zinc telluride (ZnTe) (space group #216), CTB on (111), rotational twin, 2% biaxial compressive strain in-plane; HSE06 on r2SCAN geometries; electron potential-energy step across the fault, towards the cation face -0.010 eV
Pd (space group Fm-3m), S trapped at a vacancy, vacancies in equilibrium, under 1 bar of S2, if no compound forms; r2SCAN+rVV10 on rescaled r2SCAN geometries (remark: not checked against measurements; run without spin, though r2SCAN would give the crystal moments; beyond the dilute limit, so only a formal value); common logarithm of the equilibrium S-to-host atom ratio in solid solution at 100 °C 6.0; common logarithm of the equilibrium S-to-host atom ratio in solid solution at 400 °C 1.8; common logarithm of the equilibrium S-to-host atom ratio in solid solution at 800 °C -0.1